First-principles data

Formula & Space group & Theory & G-modulus [GPa] & Young's modulus [GPa] \\
\hline
LaPtIn4 & Cmcm & r2SCAN & 33 & 86 \\